Calculated properties

When AgPt2Se4 [Fd-3m] is calculated with r²SCAN, the volume is 22.3 Å³/atom.
We ran r²SCAN on SmFe4Al8 [I4/mmm] and found that its volume is 14.8 Å³/atom.
When Ba8GaN2 [C2/m] is calculated with r2SCAN+rVV10, the volume is 51.5 Å³/atom.
When Ca3Ge3V2O12 [P-1] is calculated with r2SCAN+U, the volume is 11.7 Å³/atom.
We ran r²SCAN on La2Ni4SnGe3 [P-4m2] and found that its volume is 17.8 Å³/atom.
We ran r2SCAN+rVV10 on C32H26CrN6S8 [P-1] and found that its volume is 11.9 Å³/atom.
When GeIrTe [P2_1/c] is calculated with r²SCAN, the volume is 20.3 Å³/atom.
When NaClF4 [I-4m2] is calculated with r²SCAN, the volume is 14.9 Å³/atom.